ZrHfSr2O6 (P2_1/c) / r²SCAN (remark: without LO-TO splitting) / top zone-centre optical mode: 801 cm^-1